An In atom (in C2H6In; bonded to 2 C, and to O of the surface) of the adsorbed product of the step O-H* + InMe3 → O-InMe2* + CH4 on Si0.5Ge0.5(100), with OH on each dimer's Si and H on its Ge, on alternate sides of the row (coverage 0.82 per nm²) was studied in PBEsol ΔSCF on r2SCAN+rVV10 geometries (remark: not checked against measurements; one random arrangement of the alloy; the product may have lower forms), where its In 3d5/2 BE shift (ref. In with 3 C neighbors in InMe3 gas) equals -1.04 eV.
A surface In atom (bonded to 5 O, and to O of the adsorbate; 1.4 Å below the adsorbate-free surface's top heavy atom; one of 2 alike) beside the adsorbed product of the step OH* + MeOH → OMe* + H2O on hydroxylated bixbyite In2O3(111), with 3.4 bridging OH per nm² (coverage 0.56 per nm²) was studied in PBEsol ΔSCF on r2SCAN+rVV10 geometries (remark: the product may have lower forms), where its In 3d5/2 BE shift from the substrate signal equals 0.16 eV.